DFT results

With r2SCAN+rVV10, we obtain for one Cr atom adsorbed on O-covered TiN(111) (1 ML O at the positions of the next N plane) (remark: this method missed its lab check on barriers; an idealized termination) an activation energy for adatom hopping along the easiest direction of 0.171 eV.
With rev-vdW-DF2, we obtain for Al_6 on clean Si(100)-p(2×2) with buckled dimers (lowest-lying isomer found, unreacted with the support) (remark: the same calculation in r2SCAN+rVV10 missed its lab check; the flat form isn't level) a −E_form per atom of the adsorbed cluster, relative to isolated adatoms (positive = stable) of 0.43 eV, a detachment energy of one atom to an isolated adatom of -0.02 eV and a fragmentation energy, N → 4 + 2 atoms, both fragments adsorbed of -0.23 eV.
Calculations on the exchange reaction AlF3(g) + SiH(CH3)3(g) → AlHF2(g) + SiF(CH3)3(g) with ωB97M-V//ωB97X-D3(BJ) yield an Eckart κ(T) for the highest transition state at T = 100 °C of 1, an Eckart κ(T) for the highest transition state at T = 200 °C of 1, an Eckart κ(T) for the highest transition state at T = 300 °C of 1 and an Eckart κ(T) for the highest transition state at T = 400 °C of 1.
With r2SCAN+rVV10, we obtain for a Pca2_1 Hf0.5Zr0.5O2 (101) slab in vacuum (8 cation layers) (polarization along c, alternating Hf/Zr cation planes, 37 Å² surface cell with 3 O added per face in a peroxo configuration) (remark: not checked against measurements) a cation interlayer relaxation Δd_1,2 vs. bulk (counted from the P+ surface) of -7.6 %, a cation interlayer relaxation Δd_2,3 vs. bulk (counted from the P+ surface) of 13.6 %, a cation interlayer relaxation Δd_3,4 vs. bulk (counted from the P+ surface) of 4.3 %, a cation interlayer relaxation Δd_4,5 vs. bulk (counted from the P+ surface) of -0.9 %, a cation interlayer relaxation Δd_5,6 vs. bulk (counted from the P+ surface) of 5.6 % and a cation interlayer relaxation Δd_6,7 vs. bulk (counted from the P+ surface) of 0.6 %.
Calculations on the mean spectrum of 8 random O atoms in amorphous Ga-Zn-O with Ga:Zn = 1:2 (defect-free, melt-quenched sample 1, broadened by 1 eV, energy scale aligned to the experimental peak of ZnO) with r2SCAN with half a core hole (remark: such values missed their lab check; a learned potential made the glass) yield a X-ray absorption onset E_onset at the O K edge (0.25 Mb criterion) of 532.47 eV, a centre of gravity of the oxygen K-edge X-ray absorption spectrum over 528–548 eV of 539.06 eV and an O K-edge absorption peak energy (single peak) of 536.7 eV.
With HSE, we obtain for 1T-PtS2 (monolayer, free-standing), defect: N adatom a stable defect charge q (EF = midgap) of 0.00 e, a highest accessible stable charge state q of 1 e and a lowest accessible stable charge state q of -1 e.
Calculations on Ge substituting for Ga adjacent to Cd substituting for Ga in GaN (global-minimum configuration found for each charge state) with HSE (remark: not checked against measurements) yield an E(0/+1) - E_VBM of 0.15 eV, a pressure dependence of the (+1/0) level above EV, d(ET − EV)/dP of -3 meV/GPa and a pressure coefficient of the (+1/0) transition level relative to the conduction band, as depth below the CBM of 42 meV/GPa.
With r2SCAN + Kubo-Greenwood on PBEsol geometries, we obtain for randomly placed Sb atoms on Al sites in Al (#225) (N_defects/N_sites = 2.9/100, static ions, directional average) a ρ_res of 2.8 micro-ohm cm and a residual electrical resistivity normalized by defect concentration of 0.97 μΩ cm per % of sites.
With HSE, we obtain for H at an interstitial site adjacent to Hf substituting for La in hexagonal La2O3 (-1 charge state, S = 1/2, symmetry close to Cs) (remark: a lower, rearranged state exists; the cell is far too small for this state) a total net spin on hydrogen atoms of 0.00 electrons, a total net spin on hafnium atoms of 0.00 electrons, a total net spin on lanthanum atoms of 0.53 electrons and a total net spin on oxygen atoms of 0.46 electrons.
Calculations on the reaction Rh(acac)(cod)* → Rh(cyclo[CCH2CH2CHCHCH2CH2CH])(acac)* + H* on Rh(100) (acac: acetylacetonate, cod: 1,5-cyclooctadiene) with r2SCAN+rVV10//rev-vdW-DF2 (remark: the same calculation in rev-vdW-DF2 missed its lab check) yield a forward activation barrier from the adsorbed reactant of 0.08 eV and a saddle-point energy with respect to the gaseous reactant of -3.92 eV.
Calculations on water-induced Sc–N bond scission in aqueous ScF2(H2O)-NHSc(OH)2(H2O) (a molecular model of ScN) (neat H₂O, hydrolytic route, 3 added explicit H₂O) with ωB97M-V/SMD//B3LYP-D4 (remark: this method missed its lab check; includes the metal's uptake of water; the metal may hold too few waters; forms with a further bridge, which can be much lower, were left out) yield an electronic energy of the pre-reaction complex with respect to the separated reactants of -147.4 kJ/mol, an electronic energy of the transition state relative to the separated reactants (Sc-N breaks and H transfer) of -94.5 kJ/mol and an Eel(product complex) − Eel(separated reactants) of -198.8 kJ/mol.
With LAK on r2SCAN geometries, we obtain for a Ga atom (bonded to 5 O; 3.02 Å from the defect) at an O vacancy holding two H (charge 0; as two H on metals; the missing O was bonded to 3 In and 1 Zn; nearest metals Zn at 2.3 Å, In at 2.3 Å, In at 2.4 Å, In at 2.5 Å and In at 3.0 Å) in amorphous indium gallium zinc oxide with an atomic ratio of In:Ga:Zn = 1:3:6 (remark: such values missed their lab check; a learned potential made the glass) a ⁷¹Ga NMR quadrupolar coupling parameter C_Q of -18.8 MHz.